First-principles data

SevenNet-0 (machine-learned potential) gives a neutral Sc vacancy defect in ScTaO4 (scandium tantalate) [Cmmm, #65] (under -3% of biaxial strain in the (100) plane ({110} on the underlying tetragonal axes), 24-atom cell, from the pure elements) a formation energy of 12.15 eV.
DFT (LDA) predicts that a Ba2 O1 S1(11-20) slab [P3m1, #156] (4.6 Å film) has an ionization potential of 4.04 eV.
optB88-vdW predicts that Cs4SnPb3I12 [Im-3m] has a hole mass (harmonic mean over directions) of 0.129 m_e.
r2SCAN+rVV10 gives a (010)-oriented surface of NiAgCu2 intermetallic [P21/m, #11] (7.9 Å film) a work function of 4.39 eV.
DFT-PBEsol predicts that a pyrite-type ruthenium diselenide(001) slab (5.9 Å film) has a surface energy of 1.15 J/m2.
PET-MAD-S 1.6 (machine-learned potential) gives Al1 As3 In5 N2 Sb1 [P1, #1] a formation energy of -0.19 eV/atom.
DFT-PBE predicts that a Ca1 O2 Te1 Ti1(11-20) slab [P3m1, #156] (3.7 Å film) has a surface energy of 0.26 J/m2.
PET-OMAD-S (machine-learned potential) predicts that Mg3ZnSe3S [Cm] has an energy of mixing from Mg3ZnSe4 and Mg3ZnS4 in the Cm structure of 6.409 meV/atom.
MACE-MPA-0 (machine-learned potential) gives lithium silver tantalum oxide (LiAgTa2O6) [R32, #155] a volume of 11.8 Å³/atom.
DFT (LDA) gives a neutral In vacancy defect in indium gallium nitride (InGaN2) [P-4m2, #115] (32-atom cell, from the pure elements) (remark: doubtful: it includes the strain energy of another functional's geometry) a formation energy of 6.38 eV.
DFT-PBEsol predicts that In3AlO6 [R3] has a shear modulus (Hill average) of 76.84 GPa, a Young's modulus (Hill average) of 201.5 GPa, an elastic constant C11 of 319.3 GPa, an elastic constant C12 of 155.6 GPa, an elastic constant C13 of 110.6 GPa and an elastic constant C33 of 240.2 GPa.
DFT-PBE gives HfTiGa4 intermetallic [I-4m2, #119] a lattice constant a of 4.016 Å and a lattice constant c of 25.08 Å.